am-InGaZnO$_{4}$, O atom (bonded to 2 In and 1 Ga at 1.81 to 2.12 Å), defect-free, melt-quenched sample 3 / r2SCAN with semicore states (remark: such values missed their lab check; a learned potential made the glass) / C_Q(¹⁷O): 5.42 MHz